Relaxed structures from a DFT study of these cases:
- Hf(NO3)4 adsorbed on a full inhibitor layer of butanethiol (bound by BuSH + OH* → C4H9S* + H2O; 3.3 per nm²) on amorphous HfO2 with 6.7 OH per nm²
- the reaction Hf(NO3)4 → Hf(NO3)3* + NO3* at a full inhibitor layer of butanethiol (bound by BuSH + OH* → C4H9S* + H2O; 3.3 per nm²) on amorphous HfO2 with 6.7 OH per nm²
- the reaction O-H* + Hf(NO3)4 → O-Hf(NO3)3* + HNO3 at a full inhibitor layer of butanethiol (bound by BuSH + OH* → C4H9S* + H2O; 3.3 per nm²) on amorphous HfO2 with 6.7 OH per nm²
- the reaction [C4H9S]* + Hf(NO3)4 → NO3* + [C4H9S]Hf(NO3)3 at a full inhibitor layer of butanethiol (bound by BuSH + OH* → C4H9S* + H2O; 3.3 per nm²) on amorphous HfO2 with 6.7 OH per nm²
- Hf(NO3)4 adsorbed on a full inhibitor layer of butanethiol (bound by BuSH + OH* → C4H9S* + H2O; 3.3 per nm²), less one molecule per cell, on amorphous HfO2 with 6.7 OH per nm²
- the reaction O-H* + Hf(NO3)4 → O-Hf(NO3)3* + HNO3 at a full inhibitor layer of butanethiol (bound by BuSH + OH* → C4H9S* + H2O; 3.3 per nm²), less one molecule per cell, on amorphous HfO2 with 6.7 OH per nm²
- the reaction Hf(NO3)4 → Hf(NO3)3* + NO3* at a full inhibitor layer of butanethiol (bound by BuSH + OH* → C4H9S* + H2O; 3.3 per nm²), less one molecule per cell, on amorphous HfO2 with 6.7 OH per nm²
- the reaction [C4H9S]* + Hf(NO3)4 → NO3* + [C4H9S]Hf(NO3)3 at a full inhibitor layer of butanethiol (bound by BuSH + OH* → C4H9S* + H2O; 3.3 per nm²), less one molecule per cell, on amorphous HfO2 with 6.7 OH per nm²

They can include metastable forms and reference structures, such as a clean host or a free molecule. Learned potentials proposed many of the starting structures, and made any amorphous part.

A slab (C16H46Hf29N4O71S4), relaxed in r2SCAN+rVV10 with the first 49 atoms held:
170
Lattice="11.0452 0 0 -0.3012 10.8186 0 0 0 32.5" pbc="T T F"
H 3.936 6.808 6
O 4.147 7.473 6.655
H 0.503 1.544 7.021
H 2.618 3.776 7.005
O 1.034 0.885 7.479
O 1.971 3.436 7.627
H 6.892 8.544 7.691
O 1.544 9.102 7.869
O 9.528 8.735 8.066
Hf 3.057 7.979 8.209
H 4.377 10.627 8.22
O 2.018 6.307 8.3
O 4.565 9.685 8.312
O 6.901 8.257 8.61
Hf -0.088 9.996 8.559
O 10.165 4.413 8.75
Hf 2.333 1.742 8.914
O 4.261 1.958 8.916
Hf 1.026 4.792 8.981
H 6.879 6.044 8.958
O 9.872 0.572 9.287
O 6.962 5.309 9.578
O 7.571 2.533 9.751
Hf 8.725 8.243 9.782
O 1.72 0.124 9.932
Hf 5.617 9.168 10.042
O 1.548 3.061 10.13
Hf 8.717 4.309 10.109
O 3.958 7.954 10.117
Hf 5.618 2.347 10.356
O 9.403 6.454 10.389
O 10.53 9.066 10.431
O 5.564 0.263 10.567
Hf 8.797 1.012 10.78
O 7.66 9.826 10.836
O 0.983 5.385 10.872
O 5.046 4.194 10.951
O 6.887 7.56 10.973
O 9.74 2.813 11.216
Hf 6.206 5.764 11.69
O 1.466 8.172 11.661
Hf 0.733 10.249 11.7
Hf -0.152 6.857 11.828
Hf 0.517 3.438 11.92
O 7.726 4.499 11.956
O 4.279 2.079 12.061
O 6.846 1.814 12.203
Hf 3.387 7.977 12.179
O 5.192 9.052 12.168
O 9.973 0.194 12.258
O 1.016 1.498 12.358
O 4.197 6.157 12.394
O 10.277 5.047 12.595
O 2.813 10.179 12.588
Hf 5.14 0.312 12.681
Hf 7.382 8.706 12.737
Hf 4.034 3.953 12.794
O 9.407 8.126 12.804
O 2.05 4.112 13.165
O 6.84 6.863 13.39
O 6.672 10.445 13.521
Hf 7.4 3.176 13.583
O 5.786 4.365 13.59
O 0.435 9.922 13.718
O 0.396 6.859 13.938
Hf 10.784 1.082 13.995
O -0.04 3.157 14.193
O 8.846 1.788 14.293
O 2.953 8.064 14.276
O 4.423 0.172 14.637
O 3.812 2.814 14.571
Hf 10.266 5.142 14.577
Hf 2.238 10.076 14.744
O 8.272 4.739 14.821
H 4.895 6.599 14.763
Hf 10.133 8.616 14.752
O 7.881 8.698 14.919
O 6.469 1.892 14.997
Hf 7.886 0.226 15.146
O 1.563 1.229 15.097
Hf 1.908 3.351 15.098
Hf 7.5 6.63 15.281
O 9.58 10.532 15.35
O 3.192 5.239 15.362
Hf 1.83 6.86 15.515
O 5.404 6.507 15.584
O 9.521 6.835 15.613
O 0.777 4.989 15.828
O 0.917 8.678 15.845
Hf 4.692 1.723 15.974
H 6.504 3.597 16.829
H 8.262 3.436 16.945
O 5.543 3.533 16.869
Hf 4.386 5.256 16.935
O 3.076 3.126 16.976
H 10.747 3.052 17.226
O 3.143 6.985 17.232
S 3.076 10.544 17.23
H 9.8 1.557 17.331
H 1.003 0.035 17.39
S 6.722 0.461 17.374
H 9.617 5.299 17.695
S 6.795 6.314 17.737
H 3.303 7.827 17.681
C 9.99 2.518 17.811
H 2.696 2.901 17.836
O 0.36 6.886 17.781
C 8.725 3.363 17.937
H 5.458 9.16 17.969
C 1.808 0.033 18.125
H 7.212 9.175 18.163
H 9.717 10.298 18.246
C 6.299 9.741 18.35
C 9.066 4.749 18.463
H 1.86 1.022 18.58
H 8.016 2.856 18.598
O 1.49 5.233 18.663
N 0.68 6.23 18.742
H 1.305 8.813 18.708
H 10.424 2.32 18.795
H 9.793 8.625 18.799
C 7.939 5.625 18.982
C 9.791 9.666 19.135
C 1.301 9.792 19.192
H 9.744 4.608 19.308
H 6.009 3.407 19.39
H 8.367 6.492 19.491
S 4.255 4.996 19.617
H 7.323 5.099 19.714
H 8.89 9.83 19.728
C 6.152 10.055 19.826
O 1.989 2.948 19.939
O 0.285 6.474 19.919
H 2.144 9.813 19.886
H 4.57 2.615 19.966
C -0.008 9.972 19.958
H 5.179 10.527 20.004
C 5.196 3.499 20.111
H 6.909 10.796 20.105
H 0.239 0.178 20.343
H 7.2 8.267 20.384
H 5.463 8.143 20.554
C 6.311 8.82 20.706
Hf 1.885 5.027 20.82
H 0.012 9.317 20.834
O 2.522 7.14 20.972
N 2.351 2.409 21.051
O -0.086 4.04 21.137
O 2.588 1.248 21.186
H 7.379 2.232 21.244
C 5.725 3.582 21.534
H 6.357 4.47 21.641
H 5.888 1.448 21.733
C 6.512 2.33 21.909
O 2.452 3.274 22.003
N 10.624 4.796 22.132
N 3.203 6.97 22.059
H 4.896 3.713 22.234
C 6.452 9.192 22.176
H 7.344 9.805 22.328
O 3.207 5.745 22.444
O 0.528 5.579 22.498
H 5.589 9.763 22.524
O 9.548 4.766 22.641
O 3.758 7.852 22.632
H 6.538 8.308 22.809
C 6.969 2.35 23.361
H 7.527 1.447 23.612
H 7.611 3.21 23.559
H 6.111 2.409 24.034

A slab (C16H46Hf28O59S4), relaxed in r2SCAN+rVV10 with the first 49 atoms held:
153
Lattice="11.0452 0 0 -0.3012 10.8186 0 0 0 30" pbc="T T F"
H 3.936 6.808 6
O 4.147 7.473 6.655
H 0.503 1.544 7.021
H 2.618 3.776 7.005
O 1.034 0.885 7.479
O 1.971 3.436 7.627
H 6.892 8.544 7.691
O 1.544 9.102 7.87
O 9.528 8.735 8.066
Hf 3.057 7.979 8.209
H 4.377 10.627 8.22
O 2.018 6.307 8.3
O 4.565 9.685 8.312
O 6.901 8.257 8.61
Hf -0.088 9.996 8.559
O 10.165 4.413 8.75
Hf 2.333 1.742 8.914
O 4.261 1.958 8.916
Hf 1.026 4.792 8.981
H 6.879 6.044 8.958
O 9.872 0.572 9.287
O 6.962 5.309 9.578
O 7.571 2.533 9.751
Hf 8.725 8.243 9.782
O 1.72 0.124 9.932
Hf 5.617 9.168 10.042
O 1.548 3.061 10.13
Hf 8.717 4.309 10.109
O 3.958 7.954 10.117
Hf 5.618 2.347 10.356
O 9.403 6.454 10.389
O 10.53 9.066 10.431
O 5.564 0.263 10.567
Hf 8.797 1.012 10.78
O 7.66 9.826 10.836
O 0.983 5.385 10.872
O 5.046 4.194 10.951
O 6.887 7.56 10.973
O 9.74 2.813 11.216
Hf 6.206 5.764 11.69
O 1.466 8.172 11.661
Hf 0.733 10.249 11.7
Hf -0.152 6.857 11.828
Hf 0.517 3.438 11.92
O 7.726 4.499 11.956
O 4.279 2.079 12.061
O 6.846 1.814 12.203
Hf 3.387 7.977 12.179
O 5.192 9.052 12.168
O 9.975 0.192 12.259
O 1.011 1.499 12.363
O 4.194 6.158 12.384
O 10.279 5.041 12.606
O 2.806 10.191 12.591
Hf 5.139 0.315 12.684
Hf 7.383 8.701 12.741
Hf 4.036 3.958 12.804
O 9.404 8.122 12.81
O 2.046 4.113 13.161
O 6.839 6.857 13.401
O 6.677 10.441 13.522
Hf 7.401 3.176 13.583
O 5.789 4.367 13.602
O 0.434 9.905 13.725
O 0.388 6.852 13.922
Hf 10.782 1.075 13.997
O -0.037 3.156 14.223
O 8.847 1.785 14.3
O 2.991 8.081 14.255
O 3.805 2.776 14.547
O 4.432 0.143 14.65
Hf 10.268 5.138 14.592
Hf 2.234 10.083 14.748
O 8.271 4.739 14.821
H 4.891 6.766 14.84
Hf 10.134 8.602 14.762
O 7.88 8.691 14.93
O 6.468 1.879 14.981
Hf 7.882 0.226 15.15
O 1.561 1.207 15.09
Hf 1.916 3.347 15.093
O 3.242 5.226 15.294
Hf 7.488 6.629 15.295
Hf 1.883 6.831 15.421
O 9.579 10.526 15.355
O 9.517 6.825 15.632
O 5.4 6.64 15.657
O 0.798 5.015 15.85
O 0.915 8.611 15.857
Hf 4.694 1.716 15.971
O 5.556 3.519 16.841
H 6.516 3.591 16.806
O 3.076 3.056 16.911
Hf 4.391 5.241 16.937
H 8.497 3.703 17.008
O 2.977 6.88 17.22
S 3.07 10.54 17.22
H 10.049 1.82 17.305
S 6.746 0.466 17.412
H 1.046 0.271 17.475
H -0.072 3.328 17.479
H 5.442 9.115 17.658
H 2.78 3.103 17.832
S 6.786 6.254 17.775
C 10.177 2.717 17.917
H 2.989 7.591 17.869
C 8.886 3.523 18.018
H 9.715 5.517 18.117
C 1.85 0.058 18.181
H 9.686 10.375 18.163
H 7.102 9.14 18.254
C 6.158 9.684 18.253
H 1.146 8.794 18.448
H 8.131 2.929 18.548
H 9.681 8.663 18.588
C 9.091 4.855 18.729
H 2.019 0.955 18.784
H 10.519 2.398 18.905
C 9.718 9.677 19.003
C 7.812 5.573 19.128
C 1.225 9.688 19.076
H 5.559 3.303 19.307
S 3.689 4.861 19.348
H 8.812 9.834 19.592
H 4.75 10.539 19.617
H 9.654 4.675 19.654
H 7.156 4.912 19.7
H 4.563 8.035 19.742
C 5.64 9.9 19.662
H 4.073 2.504 19.78
H 8.048 6.429 19.765
H 2.062 9.532 19.766
C 4.667 3.413 19.927
C -0.078 9.861 19.857
H 6.386 10.448 20.249
H 0.209 0.031 20.33
H 6.175 7.945 20.393
C 5.288 8.587 20.35
H -0.094 9.133 20.674
H 6.762 2.233 21.218
C 5.056 3.533 21.391
H 5.627 4.457 21.536
H 5.295 1.418 21.711
H 3.828 9.414 21.723
C 4.731 8.797 21.751
C 5.877 2.335 21.858
H 4.155 3.634 22.005
H 4.471 7.847 22.22
H 5.456 9.305 22.392
C 6.301 2.445 23.316
H 6.909 3.338 23.481
H 6.887 1.58 23.631
H 5.43 2.515 23.971

A slab (C16H46Hf28O59S4), relaxed in r2SCAN+rVV10 with the first 49 atoms held:
153
Lattice="11.0452 0 0 -0.3012 10.8186 0 0 0 30" pbc="T T F"
H 3.936 6.808 6
O 4.147 7.473 6.655
H 0.503 1.544 7.021
H 2.618 3.776 7.005
O 1.034 0.885 7.479
O 1.971 3.436 7.627
H 6.892 8.544 7.691
O 1.544 9.102 7.87
O 9.528 8.735 8.066
Hf 3.057 7.979 8.209
H 4.377 10.627 8.22
O 2.018 6.307 8.3
O 4.565 9.685 8.312
O 6.901 8.257 8.61
Hf -0.088 9.996 8.559
O 10.165 4.413 8.75
Hf 2.333 1.742 8.914
O 4.261 1.958 8.916
Hf 1.026 4.792 8.981
H 6.879 6.044 8.958
O 9.872 0.572 9.287
O 6.962 5.309 9.578
O 7.571 2.533 9.751
Hf 8.725 8.243 9.782
O 1.72 0.124 9.932
Hf 5.617 9.168 10.042
O 1.548 3.061 10.13
Hf 8.717 4.309 10.109
O 3.958 7.954 10.117
Hf 5.618 2.347 10.356
O 9.403 6.454 10.389
O 10.53 9.066 10.431
O 5.564 0.263 10.567
Hf 8.797 1.012 10.78
O 7.66 9.826 10.836
O 0.983 5.385 10.872
O 5.046 4.194 10.951
O 6.887 7.56 10.973
O 9.74 2.813 11.216
Hf 6.206 5.764 11.69
O 1.466 8.172 11.661
Hf 0.733 10.249 11.7
Hf -0.152 6.857 11.828
Hf 0.517 3.438 11.92
O 7.726 4.499 11.956
O 4.279 2.079 12.061
O 6.846 1.814 12.203
Hf 3.387 7.977 12.179
O 5.192 9.052 12.168
O 9.967 0.188 12.262
O 1.007 1.499 12.359
O 4.183 6.154 12.365
O 10.278 5.035 12.604
O 2.804 10.182 12.592
Hf 5.131 0.317 12.683
Hf 7.381 8.714 12.734
Hf 4.023 3.962 12.796
O 9.4 8.119 12.796
O 2.039 4.138 13.182
O 6.836 6.87 13.393
O 6.66 10.447 13.542
Hf 7.376 3.181 13.599
O 5.775 4.39 13.603
O 0.427 9.895 13.714
O 0.393 6.849 13.912
Hf 10.775 1.071 13.994
O -0.032 3.143 14.243
O 8.835 1.787 14.29
O 3.025 8.056 14.266
O 3.793 2.792 14.535
O 4.41 0.179 14.641
Hf 10.275 5.126 14.586
Hf 10.133 8.607 14.743
Hf 2.228 10.094 14.744
O 8.272 4.747 14.814
O 7.897 8.701 14.911
O 6.457 1.919 15.037
H 4.866 7.302 15.009
O 1.574 1.166 15.054
Hf 1.924 3.322 15.134
Hf 7.878 0.242 15.158
Hf 7.505 6.654 15.271
Hf 1.874 6.832 15.429
O 9.573 10.53 15.353
O 3.272 5.211 15.451
O 9.52 6.829 15.61
O 5.441 6.964 15.719
O 0.808 5.026 15.845
O 0.905 8.6 15.842
Hf 4.631 1.729 15.997
O 5.379 3.633 16.842
O 2.868 2.703 16.932
H 8.434 3.544 16.941
H 6.343 3.614 16.89
Hf 4.492 5.529 16.95
H 10.915 3.092 17.241
O 3.008 7.075 17.198
S 3.103 10.421 17.219
H 9.956 1.599 17.297
S 6.702 0.551 17.393
H 3.117 7.971 17.56
H 0.741 10.356 17.587
H 2.929 3.326 17.69
C 10.143 2.552 17.798
S 6.907 6.332 17.791
C 8.885 3.4 17.931
H 9.772 5.381 17.911
H 5.895 9.123 18.121
H 1.762 1.035 18.195
C 1.573 10.769 18.161
H 8.148 2.855 18.532
C 9.174 4.748 18.576
H 8.271 9.247 18.566
C 6.276 10.019 18.613
H 10.567 2.33 18.781
C 7.944 5.5 19.054
S 3.524 4.851 19.18
C 7.614 9.749 19.285
H 5.521 10.352 19.327
H 5.469 3.406 19.448
H 3.968 2.493 19.474
H 9.796 4.576 19.464
H 1.794 9.078 19.473
H 8.096 10.7 19.539
H 7.275 4.84 19.609
C 1.613 10.157 19.55
H 8.238 6.307 19.726
H 10.525 9.992 19.716
C 4.452 3.402 19.845
H 2.455 10.573 20.117
H 6.857 8.021 20.325
C 0.31 10.396 20.307
H 0.432 0.655 20.389
C 7.469 8.901 20.55
H 8.458 8.532 20.839
C 4.467 3.406 21.367
H 5.845 10 21.505
H 5.008 5.473 21.553
H 0.476 8.688 21.632
H 4.841 2.433 21.71
H 3.44 3.495 21.737
H 6.364 4.363 21.653
C 6.862 9.666 21.721
C 0.313 9.766 21.694
C 5.325 4.512 21.969
H 7.46 10.55 21.957
H 10.413 9.935 22.213
H 1.112 10.185 22.311
H 6.815 9.046 22.617
C 5.255 4.548 23.488
H 4.233 4.728 23.827
H 5.584 3.6 23.921
H 5.885 5.337 23.9

A slab (C16H45Hf29N3O68S4), relaxed in r2SCAN+rVV10 with the first 49 atoms held:
165
Lattice="11.0452 0 0 -0.3012 10.8186 0 0 0 32.5" pbc="T T F"
H 3.936 6.808 6
O 4.147 7.473 6.655
H 0.503 1.544 7.021
H 2.618 3.776 7.005
O 1.034 0.885 7.479
O 1.971 3.436 7.627
H 6.892 8.544 7.691
O 1.544 9.102 7.869
O 9.528 8.735 8.066
Hf 3.057 7.979 8.209
H 4.377 10.627 8.22
O 2.018 6.307 8.3
O 4.565 9.685 8.312
O 6.901 8.257 8.61
Hf -0.088 9.996 8.559
O 10.165 4.413 8.75
Hf 2.333 1.742 8.914
O 4.261 1.958 8.916
Hf 1.026 4.792 8.981
H 6.879 6.044 8.958
O 9.872 0.572 9.287
O 6.962 5.309 9.578
O 7.571 2.533 9.751
Hf 8.725 8.243 9.782
O 1.72 0.124 9.932
Hf 5.617 9.168 10.042
O 1.548 3.061 10.13
Hf 8.717 4.309 10.109
O 3.958 7.954 10.117
Hf 5.618 2.347 10.356
O 9.403 6.454 10.389
O 10.53 9.066 10.431
O 5.564 0.263 10.567
Hf 8.797 1.012 10.78
O 7.66 9.826 10.836
O 0.983 5.385 10.872
O 5.046 4.194 10.951
O 6.887 7.56 10.973
O 9.74 2.813 11.216
Hf 6.206 5.764 11.69
O 1.466 8.172 11.661
Hf 0.733 10.249 11.7
Hf -0.152 6.857 11.828
Hf 0.517 3.438 11.92
O 7.726 4.499 11.956
O 4.279 2.079 12.061
O 6.846 1.814 12.203
Hf 3.387 7.977 12.179
O 5.192 9.052 12.168
O 9.962 0.177 12.251
O 1.012 1.491 12.346
O 4.17 6.15 12.373
O 10.266 5.043 12.575
O 2.814 10.173 12.586
Hf 5.138 0.316 12.685
Hf 7.375 8.705 12.741
Hf 4.017 3.963 12.778
O 9.407 8.116 12.796
O 2.044 4.143 13.208
O 6.825 6.869 13.403
Hf 7.363 3.182 13.606
O 5.766 4.396 13.583
O 6.647 10.432 13.556
O 0.425 9.909 13.707
O 0.432 6.831 13.907
Hf 10.739 1.06 13.966
O -0.069 3.122 14.145
O 8.814 1.777 14.286
O 2.978 8.078 14.304
Hf 10.274 5.102 14.545
O 4.372 0.264 14.625
O 3.795 2.947 14.618
Hf 10.124 8.634 14.74
Hf 2.241 10.069 14.736
O 8.284 4.726 14.811
O 7.917 8.697 14.908
O 6.445 1.904 15.014
O 1.515 1.188 15.062
Hf 1.868 3.231 15.117
H 4.899 7.103 15.135
Hf 7.862 0.24 15.171
Hf 7.555 6.643 15.279
O 9.562 10.54 15.35
Hf 1.761 6.857 15.492
O 9.575 6.817 15.562
O 0.828 4.932 15.745
O 5.544 6.904 15.833
O 0.899 8.68 15.827
Hf 4.648 1.769 16.02
O 3.295 5.635 15.956
H 10.683 2.849 16.836
O 2.909 2.834 16.941
O 5.477 3.62 16.853
H 6.41 3.508 17.076
H 8.334 3.51 17.094
S 3.055 10.508 17.225
Hf 4.734 5.564 17.256
S 6.679 0.555 17.395
H 9.805 1.45 17.467
H 1.285 0.869 17.628
H 2.485 2.51 17.742
C 10.116 2.472 17.694
H 9.982 5.267 17.7
O 1.343 6.71 17.695
H 0.813 9.959 17.734
S 7.187 6.396 17.817
C 8.944 3.392 17.999
C 1.441 10.792 18.053
H 5.861 9.147 18.193
O 10.596 7.822 18.256
H 10.801 2.438 18.544
C 9.421 4.751 18.486
O 3.962 6.956 18.501
N 0.62 7.34 18.524
H 8.289 9.292 18.486
C 6.289 10.043 18.647
H 8.305 2.931 18.76
C 8.333 5.653 19.03
C 7.664 9.778 19.243
H 10.133 4.586 19.303
H 4.775 2.197 19.431
H 5.582 10.409 19.394
H 8.772 6.511 19.538
H 8.148 10.73 19.486
C 1.822 0.029 19.57
O 1.686 4.725 19.624
S 4.805 4.57 19.726
H 7.697 5.123 19.744
O 1.101 7.417 19.714
H 10.839 0.708 19.863
H 2.295 0.961 19.895
H 10.728 9.785 19.869
H 2.163 10.041 19.934
H 3.253 2.778 20.107
Hf 3.05 6.427 20.07
C 4.338 2.869 20.177
C 0.141 10.717 20.214
H 6.999 8.02 20.303
C 7.599 8.915 20.503
H 8.612 8.568 20.735
N 1.479 4.371 20.855
O 0.776 3.44 21.138
O 2.85 8.164 21.427
H 4.414 0.423 21.478
H 6.015 9.998 21.54
C 4.825 2.545 21.583
H 5.919 2.476 21.577
O 2.096 5.089 21.707
O 4.515 6.84 21.672
C 7.039 9.659 21.709
C 0.197 10.731 21.735
H 7.643 10.543 21.934
H 0.852 0.876 22.107
C 4.218 1.267 22.15
N 3.89 7.868 22.138
H 0.871 9.956 22.106
H 3.129 1.376 22.182
H 4.574 3.379 22.245
H 10.256 10.554 22.168
H 7.024 9.026 22.597
O 4.221 8.468 23.108
H 5.821 0.783 23.528
C 4.744 0.967 23.546
H 4.264 0.088 23.972
H 4.562 1.812 24.214

A slab (C16H46Hf29N4O71S4), relaxed in r2SCAN+rVV10 with the first 49 atoms held:
170
Lattice="11.0452 0 0 -0.3012 10.8186 0 0 0 32.5" pbc="T T F"
H 3.936 6.808 6
O 4.147 7.473 6.655
H 0.503 1.544 7.021
H 2.618 3.776 7.005
O 1.034 0.885 7.479
O 1.971 3.436 7.627
H 6.892 8.544 7.691
O 1.544 9.102 7.869
O 9.528 8.735 8.066
Hf 3.057 7.979 8.209
H 4.377 10.627 8.22
O 2.018 6.307 8.3
O 4.565 9.685 8.312
O 6.901 8.257 8.61
Hf -0.088 9.996 8.559
O 10.165 4.413 8.75
Hf 2.333 1.742 8.914
O 4.261 1.958 8.916
Hf 1.026 4.792 8.981
H 6.879 6.044 8.958
O 9.872 0.572 9.287
O 6.962 5.309 9.578
O 7.571 2.533 9.751
Hf 8.725 8.243 9.782
O 1.72 0.124 9.932
Hf 5.617 9.168 10.042
O 1.548 3.061 10.13
Hf 8.717 4.309 10.109
O 3.958 7.954 10.117
Hf 5.618 2.347 10.356
O 9.403 6.454 10.389
O 10.53 9.066 10.431
O 5.564 0.263 10.567
Hf 8.797 1.012 10.78
O 7.66 9.826 10.836
O 0.983 5.385 10.872
O 5.046 4.194 10.951
O 6.887 7.56 10.973
O 9.74 2.813 11.216
Hf 6.206 5.764 11.69
O 1.466 8.172 11.661
Hf 0.733 10.249 11.7
Hf -0.152 6.857 11.828
Hf 0.517 3.438 11.92
O 7.726 4.499 11.956
O 4.279 2.079 12.061
O 6.846 1.814 12.203
Hf 3.387 7.977 12.179
O 5.192 9.052 12.168
O 9.956 0.173 12.252
O 0.994 1.49 12.325
O 4.166 6.153 12.352
O 10.282 5.045 12.595
O 2.799 10.172 12.596
Hf 5.135 0.317 12.683
Hf 4.026 3.97 12.777
O 9.395 8.103 12.808
Hf 7.372 8.707 12.754
O 2.049 4.156 13.177
O 6.779 6.879 13.417
Hf 7.367 3.193 13.605
O 5.772 4.416 13.59
O 6.646 10.443 13.565
O 0.409 9.877 13.707
O 0.445 6.838 13.933
Hf 10.737 1.055 13.954
O -0.051 3.123 14.184
O 8.815 1.785 14.283
O 3.023 8.063 14.325
O 3.815 2.871 14.547
O 4.39 0.197 14.639
Hf 10.302 5.119 14.57
Hf 2.208 10.084 14.738
O 8.301 4.727 14.763
Hf 10.121 8.607 14.762
O 1.567 1.168 14.946
O 7.899 8.689 14.929
O 6.44 1.967 15.049
Hf 1.9 3.252 15.076
Hf 7.868 0.258 15.176
Hf 7.519 6.617 15.276
H 4.942 7.495 15.348
O 9.559 10.539 15.335
Hf 1.866 6.842 15.5
O 9.526 6.798 15.545
O 3.389 5.422 15.699
O 0.872 4.966 15.797
O 0.9 8.62 15.859
Hf 4.623 1.738 15.999
O 5.532 7.102 16.016
O 2.791 2.621 16.833
H 0.732 1.105 16.966
H 8.047 3.507 17.078
O 5.204 3.61 17.085
Hf 4.594 5.615 17.191
S 3.056 10.529 17.212
H 6.146 3.544 17.286
S 6.725 0.608 17.402
O 2.846 7.23 17.549
H 3.128 8.174 17.527
H 2.761 3.204 17.616
S 7.293 5.738 17.681
H -0.068 10.447 17.75
H 9.313 4.479 17.823
C 0.712 0.592 17.923
C 8.259 4.193 17.906
H 6.396 9.075 17.923
O 9.895 8.188 17.964
O 0.351 6.61 18.211
C 2.13 0.382 18.409
N -0.107 7.787 18.395
H 9.926 1.517 18.478
C 6.351 9.986 18.525
H 2.563 1.325 18.734
C 10.93 1.416 18.907
H 0.298 2.433 18.968
S 2.815 4.639 19.01
O 4.973 6.912 19.006
H 5.368 10.017 18.996
H 8.435 10.037 19.029
O 0.668 8.528 19.107
H 8.26 2.516 19.233
C 7.97 3.571 19.268
H 1.838 10.523 19.251
H 6.888 3.575 19.448
C 7.472 10.024 19.547
Hf 2.103 7.012 19.768
H 7.442 7.909 19.847
O 3.274 8.892 19.812
H 4.408 3.089 19.888
H 7.711 0.132 20.13
N 5.08 6.543 20.229
C 10.822 0.818 20.303
H 9.757 4.097 20.322
H 10.172 10.606 20.258
C 3.644 3.703 20.372
C 8.677 4.255 20.429
H 8.517 5.336 20.379
C 7.394 8.811 20.464
H 2.484 1.913 20.681
O 6.088 6.089 20.696
H 0.735 0.812 20.824
O 0.158 6.588 20.762
H 10.125 1.384 20.926
O 4.028 6.684 20.93
H 4.136 4.423 21.019
H 6.413 8.807 20.955
N 2.888 9.251 20.99
H 9.475 8.671 21.061
C 2.673 2.859 21.189
H 1.71 3.368 21.273
O 2.033 8.446 21.493
C 8.488 8.757 21.52
O 3.295 10.234 21.534
O 1.901 5.773 21.663
N 0.632 5.907 21.747
H 8.337 2.637 21.837
C 8.194 3.72 21.769
H 7.128 3.92 21.9
H 8.486 9.654 22.144
H 8.357 7.891 22.171
H 4.154 2.031 22.518
C 3.218 2.594 22.589
H 8.727 4.182 22.6
O -0.037 5.452 22.622
H 1.971 0.869 23.017
H 3.459 3.554 23.058
C 2.217 1.839 23.452
H 1.291 2.41 23.555
H 2.614 1.661 24.452
